With LC-ωPBE-D3(BJ)/SMD//B3LYP-D4, we obtain for the aqueous cleavage of the Si-N bond of Si(OSi(OH)3)(OH)2-NHSiH3 (a cluster model of nitride with silica on it) by two HF (3 further explicit waters, etchant at 1 mol/L, its parts already together, associative path) (remark: this method missed its lab check) a Gibbs energy of the reactant complex relative to the separated reactants (25 °C) of 21.7 kJ/mol, a Gibbs energy of the first transition state relative to the separated reactants (Si-F forms and H transfer, 25 °C) of 35.0 kJ/mol, a Gibbs energy of the intermediate relative to the separated reactants (adduct, 25 °C) of -11.4 kJ/mol, a Gibbs energy of the second transition state relative to the separated reactants (Si-N breaks, 25 °C) of -0.7 kJ/mol and a Gibbs energy of the product complex relative to the separated reactants (25 °C) of -47.2 kJ/mol.

Calculations on the aqueous Ge(OH)$_{3}$-OGe(OH)$_{3}$ + HF$_{2}$⁻ reaction (Ge–O cleavage, GeO$_{2}$ cluster model) (explicit solvation by 4 further H2O, 1 mol dm⁻³ etchant, by an associative mechanism) with ωB97M-V/SMD//B3LYP-D4 (remark: this method missed its lab check) yield a Gibbs energy of the reactant complex relative to the separated reactants (25 °C) of 8.0 kJ/mol, a Gibbs energy of the first transition state relative to the separated reactants (Ge-F forms, 25 °C) of 23.1 kJ/mol, a Gibbs energy of the first intermediate relative to the separated reactants (adduct, 25 °C) of 3.1 kJ/mol, a Gibbs energy of the second intermediate relative to the separated reactants (adduct, 25 °C) of 7.0 kJ/mol, a Gibbs energy of the third transition state relative to the separated reactants (Ge-O breaks, 25 °C) of 16.1 kJ/mol and a Gibbs energy of the product complex relative to the separated reactants (25 °C) of -24.9 kJ/mol.

With DLPNO-CCSD(T)/CBS//B3LYP-D4 plus ωB97M-V/SMD solvation, we obtain for the aqueous reaction in which the ClO⁻ anion oxidizes the silicon–germanium bond of the SiGe model cluster SiH$_{3}$-GeH$_{3}$ (one-step oxidation, [etchant] = 1 M, 3 extra explicit H2O) (remark: this method missed its lab check) a Gibbs energy of the reactant complex relative to the separated reactants (25 °C) of 28.1 kJ/mol, a Gibbs energy of the transition state relative to the separated reactants (Si-O forms, Ge-O forms, Si-Ge breaks and O-Cl breaks, 25 °C) of 59.7 kJ/mol and a Gibbs energy of the product complex relative to the separated reactants (25 °C) of -385.5 kJ/mol.

Calculations on Ti-N bond breaking at the oxidized surface of titanium nitride (modeled by the cluster TiF$_{3}$-NH$_{2}$) by an aqueous F⁻ etchant (3 additional explicit water molecules, 1 M etchant, pathway in which the metal first binds the incoming group) with PBE0-D3(BJ)/SMD//B3LYP-D4 (remark: this method missed its lab check; includes the metal's uptake of water; the metal may hold too few waters) yield a Gibbs energy of the reactant complex relative to the separated reactants (25 °C) of -91.3 kJ/mol.

Calculations on the aqueous oxidation of the Si-B bond of Si(OH)3-BH3⁻ (a cluster model of boron-doped silicon) by HO2⁻ (one-step oxidation, [etchant] = 1 M, 3 extra explicit H2O) with ωB97M-V/C-PCM//B3LYP-D4 (remark: this method missed its lab check; continuum solvation is poor at so high a charge) yield a Gibbs energy of the reactant complex relative to the separated reactants (25 °C) of 11.1 kJ/mol, a Gibbs energy of the transition state relative to the separated reactants (Si-O forms, B-O forms, Si-B breaks, O-O breaks and H transfer, 25 °C) of 87.9 kJ/mol and a Gibbs energy of the product complex relative to the separated reactants (25 °C) of -487.3 kJ/mol.

With PBE0-D3(BJ)/SMD//B3LYP-D4, we obtain for the aqueous Zr(OH)$_{3}$-OZr(OH)$_{3}$ + HF$_{2}$⁻ reaction (Zr–O cleavage, ZrO$_{2}$ cluster model) (4 additional explicit water molecules, 1 M etchant, pathway in which the metal first binds the incoming group) (remark: this method missed its lab check; includes the metal's uptake of water; the metal may hold too few waters; forms with a further bridge, which can be much lower, were left out) a Gibbs energy of the reactant complex relative to the separated reactants (25 °C) of -63.2 kJ/mol, a Gibbs energy of the first transition state relative to the separated reactants (Zr-F forms, 25 °C) of -30.6 kJ/mol, a Gibbs energy of the first intermediate relative to the separated reactants (with the bond whole and a new group other than water on the metal, 25 °C) of -95.7 kJ/mol, a Gibbs energy of the second transition state relative to the separated reactants (Zr-F forms and Zr-O breaks, 25 °C) of -66.4 kJ/mol, a Gibbs energy of the second intermediate relative to the separated reactants (with the bond whole and a new group other than water on the metal, 25 °C) of -122.5 kJ/mol and a Gibbs energy of the third transition state relative to the separated reactants (Zr-O forms and Zr-O breaks, 25 °C) of -68.9 kJ/mol.

Calculations on the aqueous cleavage of the Ga-N bond of Ga(OH)2(H2O)-NHGa(OH)2(H2O) (a cluster model of GaN) by HBr (3 further explicit waters, etchant at 1 mol/L, its parts already together, a path on which the metal first binds the new group) with r2SCAN-D4/SMD//B3LYP-D4 (remark: this method missed its lab check; includes the metal's uptake of water; the metal may hold too few waters; forms with a further bridge, which can be much lower, were left out) yield a Gibbs energy of the reactant complex relative to the separated reactants (25 °C) of -36.6 kJ/mol and a Gibbs energy of the first transition state relative to the separated reactants (Ga-Br forms, 25 °C) of -22.8 kJ/mol.

With r2SCAN-D4/SMD//B3LYP-D4, we obtain for the aqueous oxidation of the Si-Si bond of SiH(OSiH3)(SiH3)-SiH3 (a cluster model of silicon's native oxide) by H2O2 with HF (3 further explicit waters, etchant at 1 mol/L, its parts already together, multistep oxidation) (remark: this method missed its lab check) a Gibbs energy of the reactant complex relative to the separated reactants (25 °C) of 28.3 kJ/mol, a Gibbs energy of the intermediate relative to the separated reactants (adduct, 25 °C) of 67.9 kJ/mol, a Gibbs energy of the second transition state relative to the separated reactants (Si-O forms, Si-Si breaks, O-O breaks and 2 H transfers, 25 °C) of 60.1 kJ/mol and a Gibbs energy of the product complex relative to the separated reactants (25 °C) of -493.0 kJ/mol.

Calculations on Si-C bond breaking by F⁻ in the water-solvated Si(OH)$_{3}$-CH$_{3}$ cluster model of a low-dielectric-constant organosilicate (explicit solvation by 6 further H2O, 1 mol dm⁻³ etchant, by an associative mechanism) with r2SCAN-D4/SMD//B3LYP-D4 (remark: this method missed its lab check) yield a Gibbs energy of the reactant complex relative to the separated reactants (25 °C) of 0.7 kJ/mol, a Gibbs energy of the first transition state relative to the separated reactants (Si-F forms, 25 °C) of 46.7 kJ/mol, a Gibbs energy of the intermediate relative to the separated reactants (adduct, 25 °C) of 40.2 kJ/mol, a Gibbs energy of the second transition state relative to the separated reactants (Si-C breaks and H transfer, 25 °C) of 140.2 kJ/mol and a Gibbs energy of the product complex relative to the separated reactants (25 °C) of -86.3 kJ/mol.

Calculations on the Si(OH)$_{2}$O(SiH$_{2}$O)$_{2}$ ring + H$_{2}$PO$_{4}$⁻ reaction (aqueous, Si-O cleavage at Si(OH)$_{2}$-O, strained SiO$_{2}$ cluster model) (explicit solvation by 3 further H2O, 1 mol dm⁻³ etchant, by an associative mechanism) with r2SCAN-D4/SMD//B3LYP-D4 (remark: this method missed its lab check) yield a Gibbs energy of the reactant complex relative to the separated reactants (25 °C) of 4.2 kJ/mol, a Gibbs energy of the first transition state relative to the separated reactants (Si-O forms, 25 °C) of 32.7 kJ/mol, a Gibbs energy of the intermediate relative to the separated reactants (adduct, 25 °C) of 28.8 kJ/mol, a Gibbs energy of the second transition state relative to the separated reactants (Si-O breaks and H transfer, 25 °C) of 50.3 kJ/mol and a Gibbs energy of the product complex relative to the separated reactants (25 °C) of -12.1 kJ/mol.

With ωB97M-V/C-PCM//B3LYP-D4, we obtain for the Si–N bond-breaking reaction between OH⁻ and SiF$_{2}$-NH in the Si3N4 model ring SiF$_{2}$NH(SiH$_{2}$NH)$_{3}$ under aqueous conditions (explicit solvation by 3 further H2O, 1 mol dm⁻³ etchant, by an associative mechanism) (remark: this method missed its lab check) a Gibbs energy of the reactant complex relative to the separated reactants (25 °C) of 28.2 kJ/mol, a Gibbs energy of the first transition state relative to the separated reactants (Si-O forms, 25 °C) of 43.5 kJ/mol, a Gibbs energy of the first intermediate relative to the separated reactants (adduct, 25 °C) of 27.1 kJ/mol, a Gibbs energy of the second intermediate relative to the separated reactants (adduct, 25 °C) of -45.3 kJ/mol, a Gibbs energy of the third intermediate relative to the separated reactants (adduct, 25 °C) of 3.9 kJ/mol and a Gibbs energy of the fourth transition state relative to the separated reactants (Si-N breaks and H transfer, 25 °C) of 15.0 kJ/mol.

With ωB97M-V/C-PCM//B3LYP-D4, we obtain for the aqueous Ti(OH)$_{3}$-OTi(OH)$_{3}$ + H$_{3}$PO$_{4}$ reaction (Ti–O cleavage, TiO$_{2}$ cluster model) (4 additional explicit water molecules, 1 M etchant, pathway in which the metal first binds the incoming group) (remark: this method missed its lab check; includes the metal's uptake of water; the metal may hold too few waters; forms with a further bridge, which can be much lower, were left out) a Gibbs energy of the reactant complex relative to the separated reactants (25 °C) of -39.1 kJ/mol, a Gibbs energy of the first transition state relative to the separated reactants (Ti-O forms, 25 °C) of -29.1 kJ/mol, a Gibbs energy of the intermediate relative to the separated reactants (with the bond whole and a new group other than water on the metal, 25 °C) of -42.0 kJ/mol, a Gibbs energy of the second transition state relative to the separated reactants (Ti-O breaks, 25 °C) of 5.9 kJ/mol and a Gibbs energy of the product complex relative to the separated reactants (25 °C) of -10.6 kJ/mol.

Calculations on the aqueous cleavage of the Si-O bond of SiF3-OSiH3 (a cluster model of SiO2) by H3PO4 (6 further explicit waters, etchant at 1 mol/L, associative path) with PBE0-D3(BJ)/SMD//B3LYP-D4 (remark: this method missed its lab check) yield a Gibbs energy of the reactant complex relative to the separated reactants (25 °C) of 39.6 kJ/mol, a Gibbs energy of the first transition state relative to the separated reactants (Si-O forms, 25 °C) of 47.4 kJ/mol, a Gibbs energy of the first intermediate relative to the separated reactants (adduct, 25 °C) of 12.2 kJ/mol, a Gibbs energy of the second transition state relative to the separated reactants (Si-O forms, 25 °C) of 30.7 kJ/mol, a Gibbs energy of the second intermediate relative to the separated reactants (adduct, 25 °C) of 10.7 kJ/mol and a Gibbs energy of the third transition state relative to the separated reactants (3 H transfers, 25 °C) of 23.0 kJ/mol.

Calculations on the aqueous cleavage of the Si-N bond of Si(NHSiH3)(OH)2-NHSiH3 (a cluster model of silicon nitride) by HF with HCl (3 further explicit waters, etchant at 1 mol/L, its parts already together, associative path) with PBE0-D3(BJ)/SMD//B3LYP-D4 (remark: this method missed its lab check) yield a Gibbs energy of the reactant complex relative to the separated reactants (25 °C) of -3.1 kJ/mol, a Gibbs energy of the first transition state relative to the separated reactants (Si-F forms and 3 H transfers, 25 °C) of 28.4 kJ/mol, a Gibbs energy of the intermediate relative to the separated reactants (adduct, 25 °C) of -18.2 kJ/mol, a Gibbs energy of the second transition state relative to the separated reactants (Si-N breaks, 25 °C) of -5.3 kJ/mol and a Gibbs energy of the product complex relative to the separated reactants (25 °C) of -68.4 kJ/mol.

Calculations on the cleavage of the Si–O bond in Si(CH$_{2}$CH$_{2}$CF$_{3}$)(CH$_{3}$)$_{2}$-OSiH$_{3}$ (a model cluster for a silylated oxide or low-k dielectric) by aqueous HF$_{2}$⁻ (explicit solvation by 3 further H2O, 1 mol dm⁻³ etchant, by an associative mechanism) with ωB97M-V/C-PCM//B3LYP-D4 (remark: this method missed its lab check) yield a Gibbs energy of the reactant complex relative to the separated reactants (25 °C) of 41.9 kJ/mol, a Gibbs energy of the first transition state relative to the separated reactants (Si-F forms and 2 H transfers, 25 °C) of 90.1 kJ/mol, a Gibbs energy of the intermediate relative to the separated reactants (adduct, 25 °C) of 83.3 kJ/mol, a Gibbs energy of the second transition state relative to the separated reactants (Si-O breaks and H transfer, 25 °C) of 89.4 kJ/mol and a Gibbs energy of the product complex relative to the separated reactants (25 °C) of 41.1 kJ/mol.

Calculations on Si-O scission by HF with H$_{3}$PO$_{4}$ (aqueous, SiO$_{2}$ modeled as the cluster Si(OH)F$_{2}$-OSi(OH)$_{3}$) (3 additional explicit water molecules, 1 M preassociated etchant, associative pathway) with r2SCAN-D4/SMD//B3LYP-D4 (remark: this method missed its lab check) yield a Gibbs energy of the reactant complex relative to the separated reactants (25 °C) of 1.4 kJ/mol, a Gibbs energy of the first transition state relative to the separated reactants (Si-F forms and H transfer, 25 °C) of 21.9 kJ/mol, a Gibbs energy of the first intermediate relative to the separated reactants (adduct, 25 °C) of -7.3 kJ/mol, a Gibbs energy of the second intermediate relative to the separated reactants (adduct, 25 °C) of 25.4 kJ/mol, a Gibbs energy of the third transition state relative to the separated reactants (Si-O breaks, 25 °C) of 26.3 kJ/mol and a Gibbs energy of the product complex relative to the separated reactants (25 °C) of 18.9 kJ/mol.